Simulation summary

Calculations on Fe substituting for Ir in Zr2IrAuSn2 [R3m] (1 in 4) with r2SCAN+rVV10 yield a calculated widest gap near the Fermi level of 0.569 eV and a calculated gap between filled and empty levels of 0.000 eV.
Calculations on CSi₃ [R3̄] with GFN1-xTB (tight binding) yield a density of states within about 0.4 eV of the Fermi level of 0.239 states/eV per atom.
With r2SCAN+D3(BJ), we obtain for a Si(Ga) center (next to 3 As and 1 Sb) in Ga₂AsSb [P3m1] (1 in 18) a calculated gap between filled and empty levels of 0.000 eV.
Calculations on Ta2NbC3 [P-3m1] with PET-MAD-S 1.6 (machine-learned potential) yield a bulk modulus of 240 GPa.
With r2SCAN+rVV10, we obtain for the (110) face of β-thorium tetrachloride (14.9 Å film) an ionization energy of 8.53 eV.
Calculations on the (110) face of NiMg [Pm3̄m] (8.5 Å film) with GGA-PBEsol yield a surface energy of 1.30 J/m2.
Calculations on YScPb [I4/mmm] with rev-vdW-DF2 yield a density of states within about 0.2 eV of the Fermi level of 1.313 states/eV per atom.
Calculations on the (110) surface of rock-salt ScN [Fm-3m] (9.5 Å film) with LDA (remark: doubtful: it includes the strain energy of another functional's geometry) yield a surface energy of 3.03 J/m2.
Calculations on the (110) face of Ti₂AuCu [P4mm] (9.0 Å film) with WC yield a work function of 4.23 eV.
With r²SCAN, we obtain for a sheet of GeBiSbTe4 [R3m] (2 layers) (remark: doubtful) an ionization energy of 4.83 eV.
With GGA-PBEsol, we obtain for LiAgCo₂O₄ [C2/m] a bulk modulus of 146 GPa.
With r²SCAN, we obtain for a neutral Oᵢ center in CdZnTe₂ [P4̄m2] (32-atom cell, from the pure elements) a defect formation energy of -0.44 eV.
Calculations on LaScBi2Al4O12 [P-42m] with HSE yield a calculated band gap of 3.71 eV.
Calculations on the (001) face of FeCoP [Pnma] (9.7 Å film) with GGA-PBEsol yield a mean distance to the nearest neighbour of 2.167 Å, a distance between the film's outermost nuclei of 8.208 Å and a shortest distance between two atoms of 2.112 Å.
Calculations on the (101̄0) face of chromium(III) fluoride [R3̄c] (7.1 Å film) with r²SCAN yield a net moment of 0.75 μB/atom.
Calculations on a nanosheet of TiSnS₄ [C2/m] (1 layer) with PET-MAD-S 1.6 (machine-learned potential) (remark: doubtful: it includes the strain energy of another functional's geometry) yield an energy of formation of -0.97 eV/atom.
Calculations on the (010) surface of M-YTaO4 [C2/c] (5.5 Å film) with BLYP yield an electron affinity of 2.72 eV.
With GGA-PBEsol, we obtain for the (11-20) surface of Au2InSnBi2 [R3m] (7.1 Å film) a work function of 4.28 eV.
Calculations on the (0001) surface of Lu2S3 [R-3c] (9.0 Å film) with GGA-PBEsol yield a surface energy of 0.24 J/m2.
With GGA-PBE, we obtain for TiPtSi₂ [Pmn2₁] a volume of 14.6 Å³/atom.
With r²SCAN, we obtain for the (110) surface of Pt [Fm-3m] (4.2 Å film) a density of states within about 0.2 eV of the Fermi level of 2.330 states/eV per atom.
Calculations on the (112̄0) face of In₂BAs₃ [P3m1] (4.0 Å film) with PBEsol+D3 yield an ionization energy of 5.15 eV.
Calculations on MgAg [R-3m] with PET-OMAD-S (machine-learned potential) yield an elastic constant C44 of 24.40 GPa, a Poisson's ratio (Hill average) of 0.335, a longitudinal speed of sound in a polycrystal of 3.929 km/s, a transverse speed of sound in a polycrystal of 1.956 km/s and an elastic Debye temperature of 248.8 K.
Calculations on the (100) surface of ZnO [P42/mnm] (8.3 Å film) with WC yield an ionization energy of 5.48 eV. Measurements on ZnO (P63mc) find an ionisation energy of 8 eV (approximate).
Calculations on MoGeSi [I4mm] with GGA-PBEsol yield a volume of 14.1 Å³/atom.
Calculations on the (001) face of Cr₂TiS₄ [C2/m] (10.6 Å film) with GGA-PBEsol yield a surface energy of 0.40 J/m2.
Calculations on a neutral Bᵢ center in Ta₂VB₆ [R3̄m] (36-atom cell, from the pure elements) with GGA-PBEsol (remark: doubtful: it includes the strain energy of another functional's geometry) yield a defect formation energy of 5.40 eV.
With rigid-ion Morse (force field), we obtain for GeSiO4 [C2] (remark: doubtful) a volume of 19.1 Å³/atom.
With PBE0@PBE, we obtain for the (010) face of sinoite (disilicon dinitride oxide) (8.3 Å film) an electron affinity of 2.79 eV.
With PET-OMat-S (machine-learned potential), we obtain for Nb₄CN₃ [Pm3̄m] an energy of formation of -0.82 eV/atom.
With GGA-PBEsol, we obtain for the (010) surface of CoNiGeSi [Pmn21] (5.3 Å film) a mean distance to the nearest neighbour of 2.294 Å, a distance between the film's outermost nuclei of 4.545 Å and a shortest distance between two atoms of 2.237 Å.
With r2SCAN+rVV10, we obtain for the (110) surface of CaCrO4 [I41/amd] (5.2 Å film) (remark: doubtful) an electron affinity of 4.81 eV.